Task: estimate the HSE06 on r2SCAN geometries result for an In atom (bonded to 6 O; 3.83 Å from the defect) at interstitial H (charge -1; as H on metal; nearest metals Zn at 1.7 Å, Ga at 1.9 Å, In at 3.0 Å, In at 3.3 Å and Zn at 3.4 Å) in amorphous InGaZnO4 (a-InGaZnO4) (remark: such values missed their lab check, which had only other elements; a learned potential made the glass; usually not the lowest form at this charge).
Answer: QCC C_Q for In-115 161 MHz